gaseous CoCl2(NHMe2), name: dichloro(dimethylamine)cobalt
functional: binary-encounter-Bethe (BEB) theory on Hartree-Fock orbitals with an ωB97M-V threshold
remark: not checked against measurements
total electron-impact ionization cross section at 10 eV: 0.0116 Å²
total electron-impact ionization cross section at 12 eV: 0.280 Å²
total electron-impact ionization cross section at 15 eV: 2.06 Å²

Al(111) (clean surface), ordered monolayer of the phosphonic acid C10H6F17O3P (R-PO(OH)2 → RPO3H* + ½ H2, R = 1H,1H,2H,2H-perfluorodecyl), surface density 2.42 molecules per nm², 1 in each cell
functional: optB88-vdW on rev-vdW-DF2 geometries
remark: this kind of calculation missed its lab check; such changes were mostly too negative; noisy by about 0.05 eV; a thicker slab binds a little more weakly
work function change upon coating: -0.04 eV

interstitial O at the coincidence interface of Si-terminated NiSi2(111) with N-terminated TiN(111), one solute atom per 0.88 nm², matched at 7:12 surface cells, rotated by 10.9°, TiN strained by -2.8% and -2.8%
functional: PBEsol
remark: not checked against measurements; an idealized interface, with no sites tried inside the TiN
E_seg at the most stable site, relative to a bulk NiSi2 interstitial site (negative = bound): -1.84 eV

a-Ga-Zn-O (cation ratio Ga:Zn = 1:1), O atom (bonded to 1 Ga and 2 Zn at 1.80 to 1.95 Å) (the highest in coupling of 3 such), quenched sample no. 6, free of defects
functional: r2SCAN with semicore states
remark: such values missed their lab check; a learned potential made the glass
C_Q(¹⁷O): 4.83 MHz

non-crystalline In–Ga–Zn oxide with [In]:[Ga]:[Zn] = 5:1:3, In atom (with a share of the trapped electrons; neighbours O at 2.15, 2.17, 2.26 and 2.60 Å; nearest metal Zn at 2.61 Å; 3.01 Å from the defect) at interstitial H (charge -1; as a hydroxyl; nearest metals Zn at 2.4 Å, Zn at 2.5 Å, In at 2.7 Å, In at 3.0 Å and Zn at 3.1 Å)
functional: LAK on r2SCAN geometries
remark: such values missed their lab check, which had only other elements; a learned potential made the glass; it may ionize in a larger cell; metals trap two of the electrons, and in HSE06 such forms are almost never as stable as charge +1
quadrupole coupling constant C_Q of ¹¹⁵In: -296 MHz
quadrupolar asymmetry: 0.36

hydroxylated (0001) slab of hexagonal La2O3 (OH coverage: 10.0 nm⁻²), surface O atom (bonded to 3 La, and to Zr of the adsorbate; 0.4 Å below the adsorbate-free surface's top heavy atom) beside the adsorbed product of the step O-Zr(C5H5)(NMe2)2* + H2O → O-Zr(C5H5)(NMe2)(OH)* + HNMe2 (earlier: ZrCp(NMe2)3 binds at O-H and loses NMe2 as HNMe2), coverage 0.83 × 10¹⁴ cm⁻²
functional: r2SCAN on r2SCAN+rVV10 geometries
remark: one of several forms of this termination; the surface is metastable, as it has a lower form; the product may have lower forms
ground-state QTAIM charge of O: -1.28 e

diffusion of the Si vacancy along the coincidence interface of Si-terminated CoSi2(111) with Ti(0001), matched at 7:12 surface cells, rotated by 10.9°, Ti strained by -2.2% and -2.2%
functional: PBEsol
remark: the same calculation in r2SCAN missed its lab check; an idealized interface; metastable, as the host can rebuild around the defect; not relaxed in its magnetic state; the interface was relaxed in a higher electronic state
barrier height for diffusive migration along [-101]: 1.38 eV
barrier height for diffusive migration along [1-21]: 1.38 eV
lowest activation energy for migration along the boundary minus that in the bulk: -0.35 eV
migration barrier in the easiest direction minus the bulk's, plus the segregation energy: -1.01 eV

solution-phase reaction H2O2 + AlCl2(PH2)(H2O) → H2O + AlCl2(OPH2)(H2O) (solvent: water), 1 mol dm⁻³ in pure water, undissociated forms, no explicit solvent
functional: LC-ωPBE-D3(BJ)/SMD//B3LYP-D4
remark: checked against only a few measurements
Gibbs free energy of reaction at 25 °C: -400.5 kJ mol⁻¹

Sr-substituted polar orthorhombic Hf0.5Zr0.5O2 with Sr on 3.12% of cation sites and 1.56% of the O sites vacant to compensate it, film constrained in plane to the (111) net of the polar phase, biaxially strained by +2%, own lowest-energy orientation, alloy modeled by one Zr16Hf15SrO63 SQS
functional: r2SCAN+rVV10
Bader charge of Sr (average): 1.59 e
Bader charge of Hf (average): 2.73 e
Bader charge of Zr (average): 2.69 e
Bader charge of O (average): -1.36 e

diamond cubic Si in Fd-3m, pair made of a substitutional Zn dopant and Na in an interstitial position, charge 0, spin 1/2, about Cs symmetry, nucleus: Si with 4 Si at 2.35 to 2.36 Å, 6.05 Å from the atom with the most spin, mean of 2 alike
functional: HSE06
remark: probably depends on the cell's size
Voronoi spin population of the atom: 0.025 electrons
integrated s spin density inside the atomic PAW sphere: 0.001 electrons
atomic p spin population ρp (PAW sphere): 0.011 electrons
d-projected spin magnetization within the atom's PAW sphere: 0.001 electrons

low-cristobalite SiO2 (101) facet terminated by single silanols at 4.9/nm², N atom (in C8H17CoN2; bonded to 2 C and Co; accepting an H bond from O; one of 2 alike) of the adsorbed product of the step O-H* + Co(iPr-amd)2 → O-Co(iPr-amd)* + HiPr-amd (iPr-amd = N,N'-diisopropylacetamidinato), coverage 0.61 × 10¹⁴ cm⁻²
functional: HSE06 ΔSCF on r2SCAN+rVV10 geometries
remark: not checked against measurements; the product may have lower forms
N 1s CLS relative to N coordinated to 3 H in an isolated NH3 molecule: -2.24 eV

a-Ga-Zn-O (cation ratio Ga:Zn = 5:1), O atom (neighbours Ga at 1.81 Å (which has 4 O), Ga at 1.83 Å (4 O), Zn at 2.08 Å (5 O); 2.68 Å from the defect) at an O vacancy (charge 0; the missing O was bonded to 3 Ga; nearest metals Ga at 1.6 Å, Ga at 1.7 Å, Ga at 2.3 Å, Ga at 3.2 Å and Ga at 3.3 Å)
functional: r2SCAN
remark: such values missed their lab check; a learned potential made the glass; includes a lasting rearrangement of the glass; the sign means little, as η is near 1
C_Q(¹⁷O): 4.36 MHz
quadrupolar asymmetry: 0.93

polar o-phase (Pca21) ZrO2 (011) film with 8 layers of metal ions and vacuum on both sides, P ∥ c, Cl⁻(ads) on the P+ face and H⁺(ads) on the P− face, 1 of each per 38 Å² cell
functional: LDA on r2SCAN+rVV10 geometries
remark: not checked against measurements; the bare film is only metastable
energy of reaction of the pristine film with HCl, per charge pair formed on its faces (negative if exothermic): -3.119 eV

(0001) surface of ruthenium, initially bare, with 7.9 oxygen atoms added per square nanometer, recoil ejection of O from the surface, outermost O atom with 3 O-Ru bonds to the surface, recoil along the outward surface normal, 0.76 nm² cell, 0 K
functional: PBEsol on r2SCAN geometries
remark: the same calculation in r2SCAN missed its lab check on differences between elements' cohesive energies
neutral O removal energy at frozen geometry: 6.22 eV

hexagonal wurtzite GaN(0001) slab between the V-terminated (111) surfaces of two VN electrodes shorted together, B1-phase VN strained in plane to the film's lattice parameters, 8 cation layers in the film, monodomain
functional: spin-polarized r2SCAN+rVV10 on geometries relaxed without spin
remark: the same calculation in HSE06 missed its lab check; an interface reacted; carriers spilled into the film in r2SCAN+rVV10, so barriers and fields reflect a pinned band edge, not the interface; in GaN, electron barriers came out too high and hole barriers too low
Schottky barrier for electrons ΦBn (P away from the contact): -0.73 eV
electron Schottky barrier height with polarization pointing toward the interface: 1.46 eV
hole Schottky barrier height with polarization pointing away from the interface: 3.01 eV
hole Schottky barrier height with polarization pointing toward the interface: 0.81 eV

2 Y_Mg + 1 V_Mg in 16-formula-unit rock-salt MgO, lowest-energy config. found, stress = 0, SG C2, pseudocubic a ≤ b ≤ c
functional: r2SCAN+rVV10
remark: not checked against measurements
unit-cell edge length a: 4.271 Å
lattice constant b: 4.309 Å
unit-cell dimension c: 4.309 Å
volume per formula unit: 19.82 Å^3
largest departure of a unit-cell angle from 90°: 0.5 degrees